Ba₂Si₆Sr in P3̄m1, (101̄0) plane strained biaxially by +0.75% by PET-OMAD-S (machine-learned potential) -> energy relative to the unstrained cell 0.639 meV/atom, mean in-plane stress, positive in tension 0.578 GPa
AsClMg₂ in R3m, +2.25% [0001] uniaxial strain by PET-OMAD-S+D3(BJ) (machine-learned potential) (remark: doubtful: it relaxed to a cell whose proportions differ from the given one's by over 8%) -> energy relative to the unstrained cell 0.923 meV/atom, uniaxial stress, positive in tension 0.518 GPa
Bi₂CoIn₂Ni in R3m, +2.25% [0001] uniaxial strain by PET-OMat-S (machine-learned potential) -> energy relative to the unstrained cell 1.299 meV/atom, uniaxial stress, positive in tension 0.832 GPa
HfMoN₂ in P3̄m1, (101̄0) plane strained biaxially by +1.6% by PET-OMat-S (machine-learned potential) -> energy relative to the unstrained cell 10.24 meV/atom, mean in-plane stress, positive in tension 8.981 GPa
L12 NiAu3 in Pm-3m, +3% uniaxial strain along [110], other dimensions held by EAM (force field) -> energy relative to the unstrained cell 9.135 meV/atom, uniaxial stress, positive in tension 5.951 GPa
C₈Hf₅Nb₃ in P4/mmm, under biaxial strain of +1.5% in the (100) plane, other dimensions fixed by PET-MAD-S 1.6 (machine-learned potential) -> energy relative to the unstrained cell 9.698 meV/atom, mean in-plane stress, positive in tension 8.357 GPa
B₈N₇P in Pm, -0.8% [010] uniaxial strain by PBEsol -> energy relative to the unstrained cell 1.048 meV/atom, uniaxial stress, positive in tension -5.974 GPa
hcp zinc in P6₃/mmc, -2% [0001] uniaxial strain by PBEsol (remark: doubtful) -> energy relative to the unstrained cell 2.682 meV/atom